Relaxed structures from a DFT study of interstitial Ge at the 90° Shockley partial in Ge (Fd-3m)

They can include metastable forms and reference structures, such as a clean host or a free molecule. Learned potentials proposed many of the starting structures, and made any amorphous part.

The defect in the dipole's cell (Ge577, charge +2), relaxed in r2SCAN:
577
Lattice="19.6666 -19.7399 -0.006 21.9507 19.7399 -0.0039 0 0 16.0607" pbc="T T T"
Ge 17.187 -13.565 0.034
Ge 24.11 -13.552 0.038
Ge 19.499 -12.74 0.03
Ge 26.377 -12.677 0.034
Ge 12.451 -10.287 0.027
Ge 19.461 -10.28 -0.007
Ge 7.801 -6.941 0.048
Ge 10.133 -6.042 0.044
Ge 33.296 -2.979 0.049
Ge 32.005 3.579 0.02
Ge 32.048 6.09 0.017
Ge 34.396 6.945 0.027
Ge 27.41 9.463 -0.001
Ge 29.748 10.296 0.027
Ge 15.854 12.699 0.035
Ge 22.726 12.735 0.025
Ge 18.146 13.504 0.008
Ge 25.034 13.565 0.038
Ge 18.087 15.938 0.029
Ge 21.945 -16.854 0.082
Ge 17.3 -16.024 0.072
Ge 10.123 -3.519 0.067
Ge 5.29 -2.868 0.102
Ge 39.801 -0.431 0.081
Ge 37.503 0.412 0.053
Ge 36.948 2.846 0.07
Ge 9.037 3.033 0.115
Ge 4.546 3.734 0.092
Ge 24.938 16.025 0.074
Ge 20.335 16.841 0.057
Ge 2.601 0.425 0.172
Ge 4.953 -0.408 0.252
Ge 9.488 0.655 0.541
Ge 34.179 -0.599 0.918
Ge 11.86 0.669 1.495
Ge 30.184 -0.463 1.798
Ge 16.437 -0.417 1.774
Ge 18.794 0.411 1.845
Ge 20.754 -3.715 1.921
Ge 27.62 -3.705 1.93
Ge 13.728 -3.632 1.901
Ge 16.128 -2.867 1.901
Ge 23.083 -2.868 1.923
Ge 23.332 -0.412 1.872
Ge 25.668 0.434 1.857
Ge 19.086 2.863 1.903
Ge 26.034 2.878 1.927
Ge 12.303 3.051 1.868
Ge 21.418 3.704 1.919
Ge 28.43 3.662 1.945
Ge 14.614 3.756 1.887
Ge 14.674 6.196 1.929
Ge 10.12 7.106 1.945
Ge 20.666 -13.563 2.042
Ge 15.951 -12.803 2.031
Ge 22.959 -12.728 2.039
Ge 15.944 -10.313 2.002
Ge 22.92 -10.272 1.999
Ge 29.777 -10.218 1.951
Ge 18.28 -9.482 1.994
Ge 11.284 -9.425 2.035
Ge 25.213 -9.423 1.994
Ge 32.09 -7.086 1.958
Ge 18.317 -7.011 1.958
Ge 25.235 -6.974 1.963
Ge 11.304 -6.914 2.039
Ge 20.648 -6.179 1.955
Ge 27.539 -6.153 1.952
Ge 34.358 -6.233 2.036
Ge 13.662 -6.118 1.958
Ge 29.939 -2.93 1.97
Ge 36.418 -0.599 1.976
Ge 28.523 6.142 1.977
Ge 35.559 6.062 2.033
Ge 21.537 6.164 1.954
Ge 30.885 6.931 2.039
Ge 16.975 6.994 1.952
Ge 23.864 6.996 1.966
Ge 17.002 9.439 1.99
Ge 30.912 9.439 2.036
Ge 23.908 9.46 1.998
Ge 12.435 10.238 1.956
Ge 19.298 10.265 1.997
Ge 26.235 10.282 2.01
Ge 19.275 12.716 2.034
Ge 26.219 12.753 2.041
Ge 21.564 13.555 2.04
Ge 18.49 -16.857 2.081
Ge 20.779 -16.019 2.082
Ge 6.592 -6.144 2.061
Ge 34.354 -3.784 2.15
Ge 6.518 -3.669 2.097
Ge 36.658 -3.025 2.057
Ge 8.834 -2.768 2.113
Ge 40.767 0.421 2.147
Ge 33.124 2.78 2.089
Ge 5.692 2.898 2.11
Ge 35.587 3.538 2.051
Ge 7.912 3.83 2.11
Ge 7.85 6.261 2.052
Ge 21.467 16.009 2.075
Ge 23.752 16.851 2.09
Ge 1.496 -0.426 2.178
Ge 6.06 0.446 2.283
Ge 32.47 0.375 2.389
Ge 8.437 -0.324 2.478
Ge 12.926 -0.312 3.578
Ge 15.321 0.424 3.758
Ge 29.024 0.374 3.801
Ge 17.272 -3.707 3.917
Ge 24.193 -3.704 3.932
Ge 19.629 -2.881 3.924
Ge 26.505 -2.877 3.927
Ge 12.561 -2.763 3.9
Ge 19.896 -0.425 3.867
Ge 26.707 -0.422 3.873
Ge 22.238 0.426 3.888
Ge 15.662 2.871 3.887
Ge 22.54 2.878 3.928
Ge 17.979 3.693 3.915
Ge 24.895 3.714 3.94
Ge 11.256 3.936 3.9
Ge 11.259 6.338 3.941
Ge 13.574 7.037 3.942
Ge 17.164 -13.584 4.041
Ge 19.481 -12.755 4.038
Ge 26.371 -12.687 4.047
Ge 12.449 -10.296 4.035
Ge 19.45 -10.292 4.005
Ge 26.337 -10.254 4.004
Ge 14.787 -9.462 4.005
Ge 21.762 -9.46 4
Ge 28.627 -9.442 3.96
Ge 14.82 -6.975 3.968
Ge 21.79 -7 3.967
Ge 28.626 -7.023 3.955
Ge 30.94 -6.319 3.951
Ge 17.171 -6.174 3.96
Ge 24.099 -6.16 3.964
Ge 30.954 -3.915 3.961
Ge 29.55 2.803 3.976
Ge 18.087 6.152 3.954
Ge 25.015 6.178 3.973
Ge 34.39 6.932 4.045
Ge 20.399 6.984 3.966
Ge 27.365 6.986 3.989
Ge 20.44 9.441 4.001
Ge 13.577 9.456 3.966
Ge 27.409 9.466 4.017
Ge 15.865 10.267 3.996
Ge 22.748 10.275 4.011
Ge 29.749 10.295 4.045
Ge 15.84 12.706 4.049
Ge 22.725 12.736 4.045
Ge 21.943 -16.857 4.096
Ge 17.259 -16.048 4.064
Ge 24.105 -13.558 4.052
Ge 7.803 -6.943 4.063
Ge 10.134 -6.043 4.059
Ge 10.126 -3.52 4.082
Ge 5.29 -2.87 4.117
Ge 39.569 -0.438 4.111
Ge 37.153 0.385 4.129
Ge 36.883 2.849 4.062
Ge 9.039 3.032 4.13
Ge 31.991 3.575 4.125
Ge 4.545 3.73 4.106
Ge 32.04 6.084 4.077
Ge 18.125 13.525 4.054
Ge 25.034 13.563 4.054
Ge 18.059 15.966 4.118
Ge 24.937 16.023 4.09
Ge 20.306 16.852 4.088
Ge 33.158 -2.972 4.151
Ge 2.603 0.424 4.186
Ge 4.954 -0.41 4.267
Ge 9.492 0.655 4.555
Ge 32.544 -0.636 4.654
Ge 11.863 0.67 5.509
Ge 30.228 -0.68 5.621
Ge 16.434 -0.418 5.794
Ge 27.552 -3.773 5.937
Ge 20.761 -3.709 5.937
Ge 13.728 -3.634 5.916
Ge 29.853 -3.064 5.938
Ge 16.128 -2.868 5.918
Ge 23.09 -2.866 5.939
Ge 23.331 -0.41 5.904
Ge 18.789 0.41 5.87
Ge 25.662 0.439 5.894
Ge 19.085 2.862 5.921
Ge 12.303 3.052 5.883
Ge 21.416 3.703 5.94
Ge 14.614 3.757 5.903
Ge 14.673 6.197 5.946
Ge 15.991 -12.752 6.047
Ge 15.967 -10.279 6.017
Ge 22.907 -10.286 6.013
Ge 29.773 -10.222 5.965
Ge 18.296 -9.462 6.009
Ge 11.287 -9.429 6.048
Ge 25.197 -9.445 6.007
Ge 32.083 -7.087 5.968
Ge 18.327 -6.997 5.973
Ge 25.211 -7.004 5.975
Ge 20.656 -6.17 5.971
Ge 27.509 -6.204 5.96
Ge 13.663 -6.12 5.972
Ge 26.025 2.883 5.954
Ge 28.415 3.677 5.979
Ge 21.536 6.163 5.972
Ge 28.518 6.152 6.003
Ge 16.973 6.998 5.964
Ge 23.863 6.996 5.985
Ge 10.119 7.104 5.96
Ge 16.999 9.445 6.001
Ge 23.909 9.459 6.016
Ge 12.429 10.239 5.971
Ge 19.298 10.263 6.014
Ge 26.236 10.282 6.029
Ge 18.465 -16.858 6.08
Ge 20.762 -16.027 6.087
Ge 13.664 -13.588 6.059
Ge 20.653 -13.571 6.052
Ge 22.948 -12.74 6.05
Ge 11.306 -6.917 6.053
Ge 34.354 -6.244 6.054
Ge 6.595 -6.145 6.076
Ge 34.308 -3.812 6.119
Ge 6.52 -3.67 6.11
Ge 36.535 -2.908 6.095
Ge 8.837 -2.768 6.127
Ge 40.71 0.417 6.117
Ge 33.359 2.809 6.121
Ge 5.692 2.897 6.123
Ge 35.69 3.678 6.079
Ge 7.911 3.829 6.125
Ge 7.849 6.26 6.066
Ge 30.878 6.945 6.073
Ge 30.911 9.447 6.06
Ge 19.272 12.713 6.054
Ge 26.221 12.754 6.058
Ge 21.557 13.563 6.053
Ge 21.465 16.02 6.093
Ge 23.751 16.855 6.101
Ge 36.118 -0.463 6.207
Ge 1.46 -0.426 6.161
Ge 6.066 0.447 6.293
Ge 8.441 -0.325 6.491
Ge 33.753 0.375 6.483
Ge 12.925 -0.313 7.593
Ge 29.235 0.331 7.684
Ge 26.846 -0.42 7.833
Ge 15.318 0.424 7.776
Ge 17.275 -3.704 7.933
Ge 24.205 -3.695 7.95
Ge 19.633 -2.879 7.941
Ge 26.52 -2.867 7.935
Ge 12.562 -2.764 7.914
Ge 19.898 -0.424 7.891
Ge 22.242 0.426 7.915
Ge 29.627 2.783 7.943
Ge 15.658 2.871 7.903
Ge 22.541 2.878 7.95
Ge 17.975 3.694 7.929
Ge 11.256 3.937 7.916
Ge 19.46 -10.278 8.021
Ge 26.335 -10.256 8.018
Ge 14.794 -9.453 8.022
Ge 21.771 -9.451 8.016
Ge 28.626 -9.444 7.976
Ge 14.823 -6.968 7.985
Ge 21.799 -6.991 7.983
Ge 28.628 -7.026 7.968
Ge 30.943 -6.32 7.968
Ge 17.176 -6.17 7.976
Ge 24.108 -6.153 7.979
Ge 30.948 -3.918 7.953
Ge 24.895 3.715 7.965
Ge 18.084 6.153 7.967
Ge 25.015 6.178 7.993
Ge 11.258 6.339 7.956
Ge 13.572 7.041 7.959
Ge 20.396 6.982 7.981
Ge 27.364 6.989 8.011
Ge 20.439 9.438 8.014
Ge 13.575 9.462 7.982
Ge 27.41 9.468 8.037
Ge 15.868 10.264 8.013
Ge 22.746 10.278 8.024
Ge 21.935 -16.857 8.102
Ge 17.294 -16.02 8.088
Ge 17.185 -13.559 8.059
Ge 24.102 -13.559 8.064
Ge 19.498 -12.739 8.056
Ge 26.369 -12.689 8.061
Ge 12.455 -10.282 8.055
Ge 7.804 -6.939 8.081
Ge 10.136 -6.044 8.073
Ge 10.127 -3.521 8.095
Ge 33.171 -3.006 8.136
Ge 5.293 -2.866 8.127
Ge 39.644 -0.424 8.15
Ge 36.936 2.882 8.09
Ge 9.038 3.034 8.144
Ge 32.071 3.54 8.1
Ge 4.539 3.728 8.116
Ge 32.068 6.062 8.078
Ge 34.406 6.953 8.063
Ge 29.749 10.3 8.066
Ge 15.843 12.699 8.056
Ge 22.725 12.739 8.053
Ge 18.116 13.553 8.054
Ge 25.033 13.567 8.066
Ge 18.029 16.005 8.094
Ge 24.941 16.027 8.101
Ge 20.295 16.857 8.1
Ge 2.59 0.423 8.173
Ge 37.291 0.423 8.152
Ge 4.947 -0.408 8.264
Ge 32.737 -0.628 8.598
Ge 9.495 0.657 8.568
Ge 11.862 0.67 9.524
Ge 30.373 -0.649 9.578
Ge 16.432 -0.417 9.812
Ge 27.59 -3.742 9.945
Ge 13.728 -3.632 9.932
Ge 29.904 -3.026 9.94
Ge 16.128 -2.867 9.934
Ge 23.391 -0.41 9.903
Ge 18.786 0.413 9.887
Ge 25.755 0.424 9.868
Ge 19.08 2.864 9.937
Ge 12.302 3.052 9.899
Ge 14.612 3.759 9.919
Ge 15.974 -10.269 10.034
Ge 22.918 -10.274 10.029
Ge 29.774 -10.219 9.981
Ge 18.304 -9.454 10.025
Ge 25.209 -9.431 10.022
Ge 32.089 -7.077 9.986
Ge 18.333 -6.99 9.989
Ge 25.228 -6.987 9.99
Ge 20.663 -6.165 9.986
Ge 27.529 -6.181 9.972
Ge 13.664 -6.117 9.988
Ge 20.768 -3.704 9.953
Ge 23.101 -2.861 9.953
Ge 26.063 2.875 9.957
Ge 28.467 3.648 9.961
Ge 21.411 3.704 9.955
Ge 28.538 6.133 10.006
Ge 14.671 6.199 9.963
Ge 21.533 6.162 9.985
Ge 16.973 6.993 9.979
Ge 23.858 6.999 9.999
Ge 10.119 7.106 9.977
Ge 17.002 9.436 10.013
Ge 23.907 9.462 10.028
Ge 12.43 10.245 9.991
Ge 19.297 10.268 10.02
Ge 26.232 10.288 10.042
Ge 19.273 12.72 10.048
Ge 18.493 -16.846 10.1
Ge 20.782 -16.015 10.105
Ge 13.678 -13.575 10.076
Ge 20.668 -13.559 10.069
Ge 16.004 -12.74 10.064
Ge 22.96 -12.729 10.067
Ge 11.29 -9.421 10.066
Ge 11.306 -6.912 10.07
Ge 34.367 -6.248 10.066
Ge 6.593 -6.138 10.089
Ge 34.32 -3.816 10.113
Ge 6.521 -3.665 10.123
Ge 36.553 -2.903 10.103
Ge 8.838 -2.767 10.14
Ge 40.789 0.434 10.131
Ge 33.403 2.79 10.126
Ge 5.688 2.898 10.136
Ge 35.719 3.693 10.093
Ge 7.909 3.83 10.138
Ge 7.848 6.261 10.081
Ge 30.899 6.928 10.074
Ge 30.919 9.439 10.071
Ge 26.221 12.758 10.069
Ge 21.562 13.56 10.064
Ge 21.47 16.015 10.093
Ge 23.756 16.855 10.111
Ge 1.509 -0.421 10.179
Ge 36.248 -0.446 10.202
Ge 6.062 0.447 10.297
Ge 8.439 -0.324 10.498
Ge 33.903 0.365 10.475
Ge 12.919 -0.312 11.61
Ge 29.318 0.356 11.652
Ge 26.9 -0.418 11.849
Ge 15.313 0.424 11.79
Ge 17.278 -3.701 11.948
Ge 26.543 -2.862 11.947
Ge 12.559 -2.763 11.931
Ge 19.916 -0.422 11.895
Ge 22.27 0.423 11.909
Ge 15.658 2.871 11.918
Ge 17.974 3.696 11.947
Ge 11.253 3.937 11.931
Ge 19.468 -10.271 12.037
Ge 26.343 -10.245 12.034
Ge 14.799 -9.447 12.038
Ge 21.779 -9.445 12.032
Ge 28.635 -9.43 11.992
Ge 14.826 -6.964 12.001
Ge 21.806 -6.985 11.998
Ge 28.638 -7.007 11.984
Ge 30.954 -6.291 11.986
Ge 17.179 -6.167 11.991
Ge 24.117 -6.146 11.993
Ge 30.977 -3.877 11.974
Ge 24.22 -3.688 11.963
Ge 19.637 -2.876 11.955
Ge 29.66 2.804 11.964
Ge 22.547 2.877 11.955
Ge 24.902 3.71 11.959
Ge 18.083 6.155 11.985
Ge 25.017 6.176 11.998
Ge 11.257 6.339 11.973
Ge 13.571 7.043 11.976
Ge 20.396 6.983 11.993
Ge 27.366 6.985 12.007
Ge 20.44 9.438 12.021
Ge 13.576 9.465 11.999
Ge 27.409 9.467 12.042
Ge 15.874 10.255 12.026
Ge 22.747 10.276 12.038
Ge 21.946 -16.851 12.123
Ge 17.315 -16.009 12.106
Ge 24.109 -13.552 12.082
Ge 17.198 -13.549 12.075
Ge 19.509 -12.731 12.072
Ge 26.376 -12.681 12.078
Ge 12.459 -10.275 12.071
Ge 7.801 -6.936 12.091
Ge 10.134 -6.041 12.09
Ge 10.124 -3.518 12.113
Ge 33.221 -2.988 12.143
Ge 5.294 -2.867 12.142
Ge 39.729 -0.423 12.148
Ge 37.408 0.445 12.123
Ge 36.961 2.892 12.103
Ge 32.109 3.536 12.101
Ge 4.547 3.735 12.135
Ge 32.085 6.065 12.09
Ge 34.418 6.962 12.078
Ge 29.747 10.303 12.069
Ge 15.857 12.685 12.061
Ge 22.728 12.735 12.065
Ge 18.131 13.536 12.061
Ge 25.036 13.565 12.08
Ge 18.062 15.983 12.081
Ge 24.944 16.025 12.112
Ge 20.321 16.851 12.106
Ge 2.629 0.431 12.189
Ge 9.034 3.034 12.159
Ge 4.97 -0.406 12.282
Ge 32.796 -0.593 12.583
Ge 9.482 0.655 12.585
Ge 11.854 0.669 13.54
Ge 30.197 -0.642 13.698
Ge 16.435 -0.417 13.821
Ge 13.727 -3.632 13.948
Ge 16.127 -2.867 13.948
Ge 23.395 -0.41 13.909
Ge 18.792 0.411 13.89
Ge 25.76 0.428 13.873
Ge 19.086 2.863 13.949
Ge 12.299 3.05 13.914
Ge 14.611 3.756 13.933
Ge 15.979 -10.263 14.05
Ge 22.918 -10.275 14.046
Ge 29.777 -10.213 13.998
Ge 18.307 -9.451 14.041
Ge 25.209 -9.432 14.039
Ge 32.09 -7.063 14.005
Ge 18.336 -6.987 14.004
Ge 25.222 -6.99 14.009
Ge 20.666 -6.163 14.001
Ge 27.525 -6.189 13.992
Ge 13.663 -6.118 14.004
Ge 27.565 -3.755 13.975
Ge 20.773 -3.702 13.966
Ge 29.885 -3.059 13.978
Ge 23.108 -2.86 13.967
Ge 26.049 2.879 13.96
Ge 21.418 3.705 13.963
Ge 28.438 3.664 13.954
Ge 28.528 6.145 14.008
Ge 14.672 6.196 13.975
Ge 21.536 6.165 13.998
Ge 16.972 6.997 13.998
Ge 23.864 6.995 14.01
Ge 10.12 7.111 13.993
Ge 17.002 9.442 14.034
Ge 23.908 9.459 14.042
Ge 12.43 10.256 14.007
Ge 19.302 10.256 14.032
Ge 18.496 -16.849 14.123
Ge 20.784 -16.013 14.126
Ge 13.691 -13.559 14.092
Ge 20.668 -13.558 14.088
Ge 16.015 -12.732 14.08
Ge 22.961 -12.728 14.085
Ge 11.288 -9.423 14.08
Ge 11.305 -6.913 14.086
Ge 34.383 -6.275 14.075
Ge 6.592 -6.142 14.105
Ge 34.369 -3.852 14.092
Ge 6.516 -3.668 14.141
Ge 36.602 -2.954 14.096
Ge 36.424 -0.491 14.132
Ge 40.847 0.439 14.134
Ge 35.753 3.712 14.116
Ge 7.85 6.265 14.098
Ge 30.885 6.947 14.066
Ge 30.913 9.45 14.074
Ge 26.235 10.282 14.055
Ge 19.285 12.702 14.055
Ge 26.219 12.754 14.086
Ge 21.57 13.554 14.077
Ge 21.482 16.008 14.105
Ge 23.765 16.853 14.125
Ge 8.833 -2.767 14.158
Ge 1.547 -0.42 14.189
Ge 5.691 2.9 14.155
Ge 33.425 2.853 14.162
Ge 7.911 3.832 14.156
Ge 6.057 0.448 14.327
Ge 8.434 -0.324 14.523
Ge 34.152 0.472 14.48
Ge 32.102 -0.733 15.38
Ge 12.922 -0.312 15.623
Ge 15.318 0.424 15.803
Ge 29.151 0.384 15.786
Ge 12.559 -2.763 15.945
Ge 19.908 -0.424 15.903
Ge 26.789 -0.418 15.912
Ge 22.256 0.425 15.913
Ge 15.66 2.87 15.931
Ge 11.255 3.937 15.947
Ge 21.772 -9.45 16.049
Ge 28.641 -9.419 16.01
Ge 14.821 -6.971 16.017
Ge 21.798 -6.991 16.015
Ge 28.642 -6.991 16.006
Ge 30.967 -6.269 16.015
Ge 17.174 -6.172 16.005
Ge 24.109 -6.15 16.013
Ge 30.977 -3.842 16.038
Ge 17.275 -3.705 15.962
Ge 24.205 -3.695 15.986
Ge 19.633 -2.879 15.966
Ge 26.523 -2.865 15.981
Ge 29.575 2.826 15.968
Ge 22.547 2.878 15.968
Ge 17.977 3.694 15.959
Ge 24.903 3.71 15.975
Ge 18.086 6.153 15.999
Ge 25.018 6.175 16.014
Ge 11.259 6.339 15.987
Ge 13.574 7.039 15.987
Ge 20.398 6.985 16.01
Ge 27.369 6.98 16.026
Ge 20.439 9.443 16.044
Ge 13.579 9.46 16.009
Ge 26.347 -10.239 16.052
Ge 14.79 -9.457 16.053
Ge 15.871 10.263 16.05
Ge 22.748 10.275 16.054
